amorphous ternary oxide containing indium and gallium in a mole ratio of 3 to 1, In atom (bonded to 6 O at 2.12 to 2.52 Å), sample 5, generated by quenching, no defect introduced by r2SCAN with semicore states (remark: such values missed their lab check, which had only other elements; a learned potential made the glass) -> ¹¹⁵In quadrupolar coupling constant C_Q 305 MHz